Simulation summary

At the DFT (r2SCAN) level, cubic SrTiO3 (Pm-3m) with Ta at 12.5% of the Ti positions and a dopant density of 2.1 × 10²¹ /cm³ (periodic array of neutral dopants, at the undoped r2SCAN lattice, site symmetry m-3m) (remark: not checked against measurements; forms that distort the whole host were lower) shows an average bond length around Ta of 1.959 angstrom, a deviation of the tantalum position from the ideal site of 0.00 angstrom and an average nearest-neighbor distance of the replaced atom in the undoped crystal of 1.953 angstrom.